Computed values

[harmonic transition-state theory on rev-vdW-DF2] reaction Ru(CH2CHCHCH2)(PhEt)* → Ru(CH2CHCHCH)(PhEt)* + H* on Ru(10-15) precovered with 5.9 NH per nm², 1.69 nm² cell, PhEt: ethylbenzene (remark: this method missed its lab check on clean surfaces' barriers; the layer rearranges into a higher form than its reference, and a lower one may exist; the search may have missed a lower arrangement of the layer; may be too fast, as any rise to the separated fragments isn't counted): log10 of the forward rate constant in s⁻¹ at 200 °C = 6.1, log10 of the forward rate constant in s⁻¹ at 300 °C = 7.3, log10 of the forward rate constant in s⁻¹ at 400 °C = 8.1, log10(reaction probability per collision from the gas) at 300 °C, site blocking by the layer ignored = 0.0
[harmonic transition-state theory on RPBE//rev-vdW-DF2] the reaction Ir(CH2CHCH2)2* + H* → Ir(CH2CHCH2)* + CH3CHCH2* on Ir(100) (remark: only an estimate, as no saddle converged): log10 of the forward rate constant in s⁻¹ at 200 °C, per site at unit coverages = -1.4, log10 of the forward rate constant in s⁻¹ at 300 °C, per site at unit coverages = 1.2, log10 of the forward rate constant in s⁻¹ at 400 °C, per site at unit coverages = 3.0, lg(k_rev/s⁻¹) at 300 °C, site-normalised, unit coverages = 2.8
[harmonic transition-state theory on RPBE//rev-vdW-DF2] reaction Rh(acac)(cod)* → Rh(acac)* + cod* on Rh(111) precovered with 1.3 acac per nm², 1.57 nm² cell, acac: acetylacetonate, cod: 1,5-cyclooctadiene (remark: may be too fast, as any rise to the separated fragments isn't counted; the reactant is unbound in this method, so this means little): log10 of the forward rate constant in s⁻¹ at 200 °C = -9.3, log10 of the forward rate constant in s⁻¹ at 300 °C = -5.1, log10 of the forward rate constant in s⁻¹ at 400 °C = -2.1